Computed values

gas-phase reaction CH3NHCHCH2 → CH3NH2 + C2H2 by rev-vdW-DF2//PBE0-D3(BJ) (remark: not checked against measurements) -> reaction enthalpy at 298 K 175.9 kJ/mol
gas-phase reaction Al(C2H5)2(MeCp) → Al(C2H5)(MeCp) + C2H5 by rev-vdW-DF2//PBE0-D3(BJ) (remark: not checked against measurements) -> reaction enthalpy at 298 K 275.6 kJ/mol
gas-phase reaction TiF4 → TiF3 + F by RPBE//PBE0-D3(BJ) -> reaction enthalpy at 298 K 568.6 kJ/mol
abstraction NiCl2(g) + SiH3(g) → NiCl(g) + SiH3Cl(g) by PBE0-D3(BJ)//ωB97X-D3(BJ) (remark: the same calculation in ωB97M-V missed its lab check on transition metals' reaction enthalpies) -> reaction enthalpy at 298 K -87.0 kJ/mol
gas-phase reaction Cu(P(CH3)3)Cp → CuCp + P(CH3)3 by optB88-vdW//PBE0-D3(BJ) (remark: not checked against measurements) -> reaction enthalpy at 298 K 232.6 kJ/mol
gas-phase reaction SeH(iBu) → Se + isobutane by ωB97M(2)//PBE0-D3(BJ) (remark: not checked against measurements) -> reaction enthalpy at 298 K 156.6 kJ/mol
the gas-phase reaction AlMe2(NHMe) → AlHMe2 + HN=CH2 by ωB97M(2)//PBE0-D3(BJ) (remark: not checked against measurements) -> reaction enthalpy at 298 K 202.6 kJ/mol
gas-phase reaction cyclo[CH2CH2CH2CH2CHCH] → cyclo[CCHCH2CH2CH2CH] + H2 by rev-vdW-DF2//PBE0-D3(BJ) (remark: not checked against measurements) -> reaction enthalpy at 298 K 266.0 kJ/mol
the gas-phase reaction SiCl(CH3)3 + Si(NH2)4 → Si(CH3)3(NHSi(NH2)3) + HCl, second reactant: a molecular model of an amino group; surface modeled: silicon nitride by ωB97M-V//ωB97X-D3(BJ) (remark: not checked against measurements) -> reaction enthalpy at 298 K 41.3 kJ/mol, Gibbs energy of reaction at 100 °C and 1 bar 46.2 kJ/mol, Gibbs energy of reaction at 200 °C and 1 bar 48.3 kJ/mol, Gibbs energy of reaction at 300 °C and 1 bar 50.4 kJ/mol, Gibbs energy of reaction at 400 °C and 1 bar 52.6 kJ/mol
gas-phase reaction SnH3(tBu) → SnH4 + Me2C=CH2 by CCSD(T)//PBE0-D3(BJ) (remark: not checked against measurements) -> reaction enthalpy at 298 K 83.3 kJ/mol
the gas-phase reaction BH2N(CH3)2 → CH3NCH2 + BH3 by optB88-vdW//PBE0-D3(BJ) (remark: not checked against measurements) -> reaction enthalpy at 298 K 252.8 kJ/mol
bimolecular gas-phase addition step HCl + WO2Cl2 → WO(OH)Cl3 by r2SCAN-D4//ωB97X-D3(BJ) (remark: not checked against measurements) -> reaction enthalpy at 298 K -41.6 kJ/mol
gas-phase ligand exchange Pt(MeCp)(CH3)3 + AlCl3 → Pt(CH3)3Cl + Al(MeCp)Cl2 by r2SCAN-D4//ωB97X-D3(BJ) (remark: not checked against measurements) -> reaction enthalpy at 298 K 83.5 kJ/mol
exchange reaction Ga(C2H5)3(g) + AlH3(g) → GaH(C2H5)2(g) + AlH2(C2H5)(g) by PBE0-D3(BJ)//ωB97X-D3(BJ) (remark: not checked against measurements) -> reaction enthalpy at 298 K -10.0 kJ/mol
the gas-phase ligand exchange InF3 + BH3 → InHF2 + BH2F by PW6B95-D3(BJ)//ωB97X-D3(BJ) (remark: not checked against measurements) -> reaction enthalpy at 298 K -139.0 kJ/mol
gas-phase reaction AlH2(NEtMe) → AlH3 + MeN=CHMe by ωB97M-V//PBE0-D3(BJ) (remark: not checked against measurements) -> reaction enthalpy at 298 K 169.9 kJ/mol, Gibbs energy of reaction at 298 K and 1 bar 126 kJ/mol, Gibbs energy of reaction at 500 K and 1 bar 96 kJ/mol, Gibbs energy of reaction at 700 K and 1 bar 66 kJ/mol
gas-phase reaction Hf(N(CH3)2)4 → Hf(CH3NCH2)(N(CH3)2)2 + HN(CH3)2 by ωB97M(2)//PBE0-D3(BJ) (remark: not checked against measurements) -> reaction enthalpy at 298 K 252.9 kJ/mol
gas-phase reaction cyclo[CH(CH2CH3)CH2CH2CH2CH2] → cyclo[C(CH2CH3)CH2CH2CH2CH] + H2 by CCSD(T)//PBE0-D3(BJ) (remark: not checked against measurements) -> reaction enthalpy at 298 K 104.3 kJ/mol
gas-phase reaction La(NHtBu)3 → La(NH2)(NHtBu)2 + Me2C=CH2 by ωB97M(2)//PBE0-D3(BJ) (remark: not checked against measurements) -> reaction enthalpy at 298 K 70.7 kJ/mol
protonolysis channel of the gas-phase TaF5 + (CH3)2NNH2 reaction leading to Ta(CH3N(CH3)NH)F4 + HF by CCSD(T)//ωB97X-D3(BJ) (remark: the same calculation in ωB97M-V missed its lab check on transition metals' reaction enthalpies) -> reaction enthalpy at 298 K 4.2 kJ/mol
the gas-phase reaction ScBr3 + H2O → ScBr2(OH) + HBr by ωB97M(2)//PBE0-D3(BJ) (remark: not checked against measurements) -> reaction enthalpy at 298 K 25.2 kJ/mol
gas-phase reaction Rh(hfac)3 + H2 → RhH(hfac)2 + Hhfac, hfac: hexafluoroacetylacetonato by PBE0-D3(BJ) (remark: not checked against measurements) -> reaction enthalpy at 298 K 54.4 kJ/mol, reaction entropy at 298 K and 1 bar 104 J/(mol K)
gas-phase reaction CH3CH2CH3 → C2H5 + CH3 by ωB97M(2)//PBE0-D3(BJ) -> reaction enthalpy at 298 K 378.3 kJ/mol
gas-phase reaction PH2Me → PH + CH4 by ωB97M-V//PBE0-D3(BJ) (remark: not checked against measurements) -> reaction enthalpy at 298 K 192.0 kJ/mol, Gibbs energy of reaction at 298 K and 1 bar 155 kJ/mol, Gibbs energy of reaction at 500 K and 1 bar 130 kJ/mol, Gibbs energy of reaction at 700 K and 1 bar 105 kJ/mol